Computed values

Calculations on Ag2 Ga3 Mg2 Na1 S8 (P2) with HSE06 yield a net magnetic moment of 0.00 μB/atom. With r2SCAN, we obtain for Co3 Hf2 Nb1 (R-3m) a mean energy of a set of vacancies of 2.08 eV. With r²SCAN+U+rVV10, we obtain for Cu1 O4 Tc1 (Pna2_1) a volume of 15.0 Å³/atom. With HSE06, we obtain for orthorhombic Gd2TiO5 (remark: the magnetic order is undecided) a largest atomic moment of 6.89 μB, a magnetisation of 0.00 T and a lead of parallel spins over the best other order of -2 meV per magnetic atom. Calculations on Zn8(NH2)3(OH)2F11 (P1) with HSE06 yield a formation energy of -1.61 eV/atom. With r2SCAN, we obtain for FeAlN2 (Pna21) a shear modulus of 89 GPa and a Young's modulus of 231 GPa. With r²SCAN+rVV10, we obtain for Be1 O4 Zn3 (Pmn2_1) a volume of 10.3 Å³/atom. With r2SCAN, we obtain for the (1 1 2) face of Be7 C2 N2 (P-4m2) a surface energy of 1.80 J/m2.